Q: What does r2SCAN on r2SCAN+rVV10 geometries give for a Cl atom (bonded to Al of the surface) of reacted SiCl4 (split into Cl3Si (on Al and O) and Cl (on Al)) on bare α-Al2O3(0001) (coverage 0.73 per nm²) (remark: other products may be lower)?
A: The Bader charge of Cl (ground state) is -0.84 e, the Bader charge of Cl (with the core hole, counting its charge) is 0.03 e and the adsorbate's gain of Bader electrons with the core hole (which overstates the charge transfer) is 0.13.

Q: What does r2SCAN on r2SCAN+rVV10 geometries give for a Cl atom (in ClMoO2; bonded to Mo) of the adsorbed product of the step O-SiMe3* + MoO2Cl2 → O-MoO2Cl* + SiMe3Cl (earlier: SiMe3(NMe2) binds at O-H and loses NMe2 as HNMe2) on α-cristobalite SiO2(101) slab with single (Q3) silanols at a coverage of 4.9 nm⁻² (surface coverage 0.61 nm⁻²) (remark: the product may have lower forms)?
A: The Bader charge of Cl (ground state) is -0.50 e, the Bader charge of Cl (with the core hole, counting its charge) is 0.14 e and the adsorbate's gain of Bader electrons with the core hole (which overstates the charge transfer) is 0.19.

Task: estimate the r2SCAN on r2SCAN+rVV10 geometries result for a Cl atom (bonded to Hf of the surface) of reacted MoO2Cl2 (split into ClMoO2 (on Hf and O) and Cl (on Hf)) on clean (001) face of HfO2 in the monoclinic phase (surface coverage 0.95 nm⁻²) (remark: the surface is metastable, as it has a lower form; other products may be lower).
Answer: Bader charge of Cl (ground state) -0.62 e, Bader charge of Cl (with the core hole, counting its charge) 0.09 e and adsorbate's gain of Bader electrons with the core hole (which overstates the charge transfer) 0.24

Task: estimate the r2SCAN on r2SCAN+rVV10 geometries result for a Cl atom (bonded to 3 Mo of the surface; one of 2 alike) of reacted AlCl3 (split into AlCl (on Mo) and 2 × Cl (on Mo)) on uncovered (110) face of molybdenum (surface coverage 0.89 nm⁻²) (remark: other products may be lower).
Answer: Bader charge of Cl (ground state) -0.63 e, Bader charge of Cl (with the core hole, counting its charge) -0.12 e and adsorbate's gain of Bader electrons with the core hole (which overstates the charge transfer) 0.54